transition-state theory on r²SCAN+rVV10 predicts that the reaction Ru(tmm)(CO)3 → Ru(CO)3* + tmm* (Ru(tmm)(CO)3 = tricarbonyl(trimethylenemethane)ruthenium) at a full inhibitor layer of p-toluidine (bound by toluidine → C7H8N* + ½ H2; 4.0 per nm²) on bare copper(111) (1.48 nm² cell, gas at 10 Pa) (remark: not checked against measurements; a surface atom is drawn up, over an unknown barrier; from a constrained structure, not a true saddle; its electronic state is in doubt; with estimated vibrations) has a log10 of the pre-exponential factor for the reaction from the adsorbed state in s⁻¹ at 250 °C of 13.3 and a log10 of the rate constant from the adsorbed state in s⁻¹ at 250 °C of -25.3.
rev-vdW-DF2//r²SCAN+rVV10 predicts that bis(N,N'-diisopropylacetamidinato)cobalt adsorbed on a full inhibitor layer of (dimethylamino)trimethylsilane (bound by SiMe3(NMe2) + H* → SiC3H9* + C2H7N; 2.8 per nm²) on a-SiO2 (4.1 OH/nm²) (1.45 nm² cell) (remark: not checked against measurements; one patch of a glass that a learned potential made; the slab has a lower form) has an adsorption energy for molecular (undissociated) adsorption, negative if favorable of -0.72 eV.
r²SCAN+rVV10 predicts that the reaction Ru(EtCp)2 → C14H17Ru* + H* (by C-H scission; Ru(EtCp)2 = bis(ethylcyclopentadienyl)ruthenium) at a full inhibitor layer of (dimethylamino)dimethyl(3,3,3-trifluoropropyl)silane (bound by SiMe2(C2H4CF3)(NMe2) → SiC7H15NF3* + ½ H2; 1.9 per nm²), less one molecule per cell, on bare ruthenium(0001) (1.57 nm² cell) (remark: an unconfirmed saddle) has a transition-state Bader charge of the reacting Ru atom of 0.12 e, a transition-state Bader charge of the reacting C atom of -0.29 e and a transition-state Bader charge of the reacting H atom of -0.03 e.
r²SCAN+rVV10 predicts that H2 adsorbed on Si(100)-(2×1), with one H on each dimer atom, carrying the product of MoOCl4 → MoOCl3* + Cl* (opening one of the surface's Si-Si bonds) (1.18 nm² cell) (remark: the precursor's own reaction is doubtful) has a minimum H(molecule)–Cl(surface) distance of 3.10 Å.
transition-state theory on r²SCAN+rVV10 predicts that tricarbonyl(trimethylenemethane)ruthenium adsorbed on bare TiC(100) (1.21 nm² cell, gas at 10 Pa) (remark: not checked against measurements; a lower, reacted state exists) has a log10 θ_mol,eq (fractional, non-reactive) at 250 °C of -0.3.
r²SCAN+rVV10 gives tris(tert-butoxy)(hydroxy)silane adsorbed on a full inhibitor layer of butanethiol (bound by BuSH → C4H9S* + ½ H2; 6.1 per nm²), less one molecule per cell, on bare tungsten(110) (1.48 nm² cell) (remark: the reference layer relaxed to a lower form) a smallest adsorbate–inhibitor H–H separation of 2.00 Å, a z-position of the precursor Si relative to the top heavy atom of the undisturbed layer of 2.4 Å and a net charge of the adsorbed molecule by Bader charge analysis of 0.00 e.
transition-state theory on rev-vdW-DF2//r²SCAN+rVV10 gives the reaction Ru(EtCp)2 → C14H17Ru* + H* (by C-H scission; Ru(EtCp)2 = bis(ethylcyclopentadienyl)ruthenium) at a full inhibitor layer of bis(dimethylamino)dimethylsilane (bound by SiMe2(NMe2)2 + H* → SiC4H12N* + C2H7N; 1.9 per nm²) on disordered RuO2 adlayer on Ru(0001) with surface OH coverage of 3.8 per nm² (model of native RuOx on Ru) (1.57 nm² cell, gas at 10 Pa) (remark: not checked against measurements; an unconfirmed saddle; its electronic state is in doubt; one patch of a glass that a learned potential made; the product can fall back, so it assumes a further step that takes 1 s; with estimated vibrations) a log10 of the net rate per site in s⁻¹ at 150 °C, for this reaction in the absence of competing ones of -42.1, a log10 of the net rate per site in s⁻¹ at 250 °C, for this reaction in the absence of competing ones of -36.9 and a log10 of the net rate per site in s⁻¹ at 350 °C, for this reaction in the absence of competing ones of -33.3.
r²SCAN+rVV10 predicts that tricarbonyl(cycloheptatriene)molybdenum adsorbed on a full inhibitor layer of aniline (bound by aniline → C6H6N* + ½ H2; 4.5 per nm²) on pristine TiN(100) (1.78 nm² cell) has a closest C···H contact, C of the molecule to H of an inhibitor of 2.64 Å, a z-position of the precursor Mo relative to the top heavy atom of the undisturbed layer of 3.8 Å and a net charge of the adsorbed molecule by Bader charge analysis of -0.02 e.
transition-state theory on optB88-vdW//r²SCAN+rVV10 predicts that H2 adsorbed on a full inhibitor layer of aniline (bound by aniline → C6H6N* + H*; 4.5 per nm²) on bare TiSi2 (C54) (001) (1.57 nm² cell, gas at 10 Pa) (remark: r2SCAN+rVV10 missed its lab check on layers' densities and losses; the slab has a lower form) has a log10 θ_mol,eq (fractional, non-reactive) at 250 °C of -9.6.
transition-state theory on HSE06-D3(BJ)//r²SCAN+rVV10 predicts that Mo(CO)6 adsorbed on a full inhibitor layer of octylphosphonic acid (bound by OctPO3H2 → OctPO3H2*; 4.5 per nm²), less one molecule per cell, on a-Al2O3 (7.2 OH/nm²) (1.11 nm² cell) (remark: not checked against measurements; one patch of a glass that a learned potential made; the reference layer relaxed to a lower form; the slab has a lower form; with estimated vibrations) has an Arrhenius activation energy of molecular desorption at 250 °C of 0.50 eV, a log10(k_des/s⁻¹) for molecular desorption at 150 °C of 10.4, a log10(k_des/s⁻¹) for molecular desorption at 250 °C of 11.6 and a log10(k_des/s⁻¹) for molecular desorption at 350 °C of 12.3.
HSE06-D3(BJ)//r²SCAN+rVV10 predicts that the reaction [C3H4F3S]* + HfCl4 → Cl* + [C3H4F3S]HfCl3 at a full inhibitor layer of CF3C2H4SH (bound by CF3C2H4SH + OH* → C3H4SF3* + H2O; 3.3 per nm²) on a-HfO2 (6.7 OH/nm²) (1.19 nm² cell) (remark: not checked against measurements; in the adsorbed product the ligand only bridges to the surface; one patch of a glass that a learned potential made) has a ΔE_rxn (separated reactants → adsorbed products) of -1.28 eV.
transition-state theory on optB88-vdW//r²SCAN+rVV10 gives tetrakis(dimethylamido)hafnium adsorbed on a full inhibitor layer of octylphosphonic acid (bound by OctPO3H2 + NH2* → PC8H18O3* + NH3; 4.3 per nm²), less one molecule per cell, on non-crystalline Si3N4 with 4.3 surface NH2 and 4.3 surface NH per square nanometer (1.16 nm² cell, gas at 10 Pa) (remark: not checked against measurements; one patch of a glass that a learned potential made; the reference layer relaxed to a lower form; the slab has a lower form; with estimated vibrations) a log10 θ_mol,eq (fractional, non-reactive) at 250 °C of -7.2.
optB88-vdW//r²SCAN+rVV10 gives the reaction C2H3O2* + H2 → AcOH + H* at a full inhibitor layer of acetic acid (bound by AcOH + OH* → C2H3O2* + H2O; 4.1 per nm²) on Mo native oxide, modeled as a-MoO3 with 4.1 OH/nm² (1.46 nm² cell) (remark: r2SCAN+rVV10 missed its lab check on layers' densities and losses; from a constrained structure, not a true saddle; one patch of a glass that a learned potential made; the reference surface relaxed to a lower form) an activation energy Ea referenced to the adsorbed state of 1.37 eV and a transition-state energy relative to the separated reactants of 1.28 eV.
optB88-vdW//r²SCAN+rVV10 predicts that the reaction [C2H3O2]* + HfCl4 → Cl* + [C2H3O2]HfCl3* at a full inhibitor layer of acetic acid (bound by AcOH + OH* → C2H3O2* + H2O; 4.5 per nm²), less one molecule per cell, on hydroxylated monoclinic ZrO2(-111), with 4.5 bridging OH per nm² (1.33 nm² cell) (remark: not checked against measurements; in the adsorbed product the ligand only bridges to the surface) has a ΔE_rxn (separated reactants → adsorbed products) of -2.38 eV.
transition-state theory on optB88-vdW//r²SCAN+rVV10 gives the reaction MoCl5 → MoCl4* + Cl* at a full inhibitor layer of phenylphosphonic acid (bound by PhPO3H2 → PC6H6O3* + ½ H2; 2.0 per nm²) on bare Mo(110) (1.54 nm² cell, gas at 10 Pa) (remark: not checked against measurements; each molecule is taken to wait as the bound ion; from a constrained structure, not a true saddle; other bonds change too; the adsorbed precursor is ionized, so this holds only at about one per cell; the inhibitors move aside, over an unknown barrier; with estimated vibrations) a log10 of the net rate per site in s⁻¹ at 250 °C, for this reaction in the absence of competing ones of 0.2, a log10 of the net rate per site in s⁻¹ at 400 °C, for this reaction in the absence of competing ones of 2.8 and a log10 of the net rate per site in s⁻¹ at 550 °C, for this reaction in the absence of competing ones of 3.5.